When a (11-20)-oriented surface of LaYO3 (lanthanum yttriate) [P3m1] (7.6 Å film) is calculated with PBE, the electron affinity (EA) is 1.36 eV.
When a neutral Se vacancy in zinc-blende ZnSe (32-atom cell, Zn-rich) is calculated with SevenNet-0+D3(BJ) (machine-learned potential), the formation energy E_f is 2.45 eV.